DFT results

CsLuTe2 (cesium lutetium telluride) (R-3m, No. 166) by DFT-r2SCAN → atomic volume 38.4 Å³ per atom
intermetallic Sc2RuIn (P4/mmm, No. 123), pressurized to 4.5 GPa by DFT-HSE06 (remark: without LO-TO splitting) → highest phonon wavenumber at q = 0 (without LO–TO splitting) 325 cm⁻¹
NbAgCo4 (F-43m) by WC → density of states within about 0.2 eV of the Fermi energy 1.408 states/eV per atom, spin polarisation in the vicinity of the Fermi level -56.93 %, maximum atom-resolved spin moment 0.821 Bohr magnetons
WS3 (tungsten sulfide) (P6/mmm, No. 191) by DFT-PBEsol → atomic volume 27.3 Å³ per atom
Ta2NbNi (P4/mmm) by DFT-PBEsol → atomic volume 15.8 Å³ per atom
Mo3Cr (Pm-3n) by DFT-PBEsol → atomic volume 14.5 Å³ per atom
SrLa2PbO6 (R-3) by DFT (LDA) (remark: doubtful: it includes the strain energy of another functional's geometry) → formation energy per atom -2.86 eV per atom
InNiSn (P4/nmm) by DFT (LDA) → density of states within about 0.2 eV of the Fermi energy 0.413 states/eV per atom
CdLiPS4 (I-4, No. 82) by DFT-HSE06 → calculated bandgap energy 3.98 eV
Rb4SSe (P4/mmm, No. 123) by vdW-DF-cx → c33 32.63 GPa, c44 5.87 GPa, Poisson's ratio (Voigt–Reuss–Hill average) 0.327, longitudinal wave velocity of the polycrystalline aggregate 3.057 km/s, polycrystalline transverse sound velocity 1.551 km/s, Debye temperature derived from elastic moduli 151.1 K
Sr5Ca3Ru2N8 (strontium calcium ruthenium nitride) (P1, No. 1) by DFT (LDA) (remark: doubtful: it includes the strain energy of another functional's geometry) → excess enthalpy over a mechanical mixture of P-1 Ca4RuN4 and P-1 Sr4RuN4 2.891 meV/atom
B6P (R-3m), at 5 GPa by DFT-PBEsol → reciprocal of the direction-averaged inverse hole effective mass 0.726 m_e
intermetallic AuCu2Al (Pmmm, No. 47) by PET-MAD-S 1.6 (machine-learned potential) → atomic volume 13.7 Å³ per atom
monoclinic InO4Ta, ε_biax = +0.5% in the (001) plane by DFT-r2SCAN → energy relative to the unstrained structure 0.569 meV/atom, average in-plane stress (tensile positive) 1.495 GPa
Cu2GaAlO4 (copper gallium aluminum oxide) (Pmma, No. 51) by DFT-PBEsol (remark: without LO-TO splitting) → highest phonon wavenumber at q = 0 (without LO–TO splitting) 770 cm⁻¹
SrCa3Ge4 (strontium calcium germanide) (Cm, No. 8) by DFT-PBEsol → longitudinal wave velocity of the polycrystalline aggregate 4.747 km/s, polycrystalline transverse sound velocity 2.862 km/s, Debye temperature derived from elastic moduli 322.1 K
YWN3 (yttrium tungsten nitride) (R3c, No. 161) by DD-PBE0+SOC → calculated min. direct gap 2.117 eV
YScIn2N4 (yttrium scandium indium nitride) (R-3m, No. 166), pressurized to 5 GPa by DFT-PBEsol → atomic volume 12.3 Å³ per atom
La2Fe2Al2C (lanthanum iron aluminum carbide) (C2/m, No. 12), ε_biax = -0.8% in the (001) plane by DFT-r2SCAN → minimum optical phonon frequency ω_min at the Γ point (imaginary modes negative) 105.0 cm⁻¹
AsCs2NO6 (Pmm2, No. 25) by GW (G0W0 from HSE06) → calculated bandgap energy 6.43 eV
Li4SnSiS6 (Cm) by DFT-r2SCAN → mean Li-site bond distance (CN = 4) 2.456 Å
MgTlBiCl6 (magnesium thallium bismuth chloride) (P312, No. 149) by DFT-r2SCAN → atomic volume 31.2 Å³ per atom
HfSnO4 (hafnium tin oxide) (I-4m2, No. 119), ε_biax = +0.8% in the (110) plane by DFT-PBEsol → atomic volume 13.9 Å³ per atom
HfNb2Mo (P4/mmm), +1.5% shear strain between [001] and [100] by DFT-PBEsol → minimum optical phonon frequency ω_min at the Γ point (imaginary modes negative) 103.7 cm⁻¹